Calculated properties

Task: estimate the r2SCAN meta-GGA result for an α-In2Se3-type monolayer of AlGaSe2Te (Se-Al-Te-Ga-Se from the bottom) (the polar form is the one with its fourfold metal below, in a form with sixfold metals and the middle anion off-centre, on the polar form's lattice) (remark: not checked against measurements; the gap closes away from the polar form, so it's sensitive to the k-mesh; the polar form is unstable).
Answer: E − E_polar -83.17 meV per 5-atom cell

Q: What does DFT (PBEsol) give for monolayer Ga2Se3 in the α-In2Se3 structure (at -4% biaxial strain, in a form with sixfold metals and the middle anion off-centre, on the polar form's lattice) (remark: not checked against measurements; the gap closes away from the polar form, so it's sensitive to the k-mesh)?
A: The E − E_polar is 40.11 meV per 5-atom cell.

Q: What does DFT-LDA give for monolayer In2Te3 in the α-In2Se3 structure (in a form with sixfold metals and the middle anion off-centre, on the polar form's lattice) (remark: not checked against measurements; the gap closes away from the polar form, so it's sensitive to the k-mesh)?
A: The E − E_polar is 10.08 meV per 5-atom cell.

Q: What does DFT (PBEsol) give for single-layer α-In2Se3-structured In2SeTe2 with atomic planes Se/In/Te/In/Te from the bottom up (polar AbBaC form on its own relaxed cell, reference the polar form with the fourfold metal on the bottom side) (remark: not checked against measurements; rough, as the gap is nearly or fully closed; the gap closes away from the polar form, so it's sensitive to the k-mesh)?
A: The E − E_polar is 5.90 meV per 5-atom cell.

Task: estimate the r2SCAN meta-GGA result for single-layer GaInSSe2 with the α-In2Se3 structure, layer sequence Se–Ga–S–In–Se from the bottom (also polar but AbBaC-stacked, fixed at the polar form's lattice parameter, the polar form having its fourfold metal underneath) (remark: not checked against measurements).
Answer: E − E_polar 9.06 meV per 5-atom cell

Q: What does r2SCAN meta-GGA give for single-layer α-In2Se3-structured In2SSe2 with atomic planes S/In/Se/In/Se from the bottom up (the polar form is the one with its fourfold metal below, in a form with sixfold metals and the middle anion off-centre, on its own relaxed lattice) (remark: not checked against measurements)?
A: The E − E_polar is -5.60 meV per 5-atom cell.

Task: estimate the r²SCAN+rVV10 result for single-layer α-In2Se3-structured Al2S2Se with atomic planes S/Al/S/Al/Se from the bottom up (the polar form is the one with its fourfold metal below, in a form with sixfold metals and the middle anion off-centre, on its own relaxed lattice) (remark: not checked against measurements).
Answer: E − E_polar 163.81 meV per 5-atom cell

Task: estimate the DFT (PBEsol) result for an α-In2Se3-type monolayer of Ga2Te3 (in a form that is polar, but stacked as AbBaC, on its own relaxed lattice) (remark: not checked against measurements; the gap closes away from the polar form, so it's sensitive to the k-mesh; the polar form is unstable).
Answer: E − E_polar 17.87 meV per 5-atom cell

Task: estimate the HSE06 on r²SCAN+rVV10 geometries result for single-layer AlInSSe2 with the α-In2Se3 structure, layer sequence Se–Al–S–In–Se from the bottom (relative to the polar form with its fourfold metal at the bottom, AbCaB form (both metals sixfold, middle anion centred), on the polar lattice) (remark: not checked against measurements).
Answer: E − E_polar 584.65 meV per 5-atom cell

Task: estimate the r2SCAN meta-GGA result for Al2SSe2 monolayer, α-In2Se3 structure, selenium-aluminum-sulfur-aluminum-selenium from the bottom (in a form with sixfold metals and the middle anion centred (AbCaB), on its own relaxed lattice) (remark: not checked against measurements).
Answer: E − E_polar 420.73 meV per 5-atom cell

Task: estimate the HSE06 on r²SCAN+rVV10 geometries result for an α-In2Se3-type monolayer of GaInSe3 (Se-Ga-Se-In-Se from the bottom) (relative to the polar form with its fourfold metal at the bottom, AbCaB form (both metals sixfold, middle anion centred), on the polar lattice) (remark: not checked against measurements).
Answer: E − E_polar 594.49 meV per 5-atom cell

Q: What does DFT-LDA give for single-layer GaInS2Se with the α-In2Se3 structure, layer sequence S–Ga–Se–In–S from the bottom (polar form = fourfold metal below, reversed form = fourfold metal above, evaluated at the polar form's lattice) (remark: not checked against measurements)?
A: The E − E_polar is 313.00 meV per 5-atom cell and the electrostatic potential difference (top vacuum minus bottom vacuum) is 1.178 V.